DFT results

Within mBEEF, Ti2WSi6 in C222 is found to have a density of states N(E) averaged over approximately E_F ± 0.2 eV of 0.258 states/eV per atom.